MgY2N in P6_3/mmc, neutral Mg-site vacancy, 32-atom cell, μi = μi(pure element) / DFT-HSE06 (remark: doubtful: it includes the strain energy of another functional's geometry) / ΔEf 1.3 eV